DFT results

ordered In0.5Al0.5P in P-4m2, Hf_{In} defect by DD-RSH-CAM -> d_min(Hf–P), q = +1 2.50 Å, magnitude of the Hf displacement from its lattice site for defect charge +1 0.02 Å, d_min(Hf–P), q = 0 2.54 Å, magnitude of the Hf displacement from its lattice site for defect charge 0 0.03 Å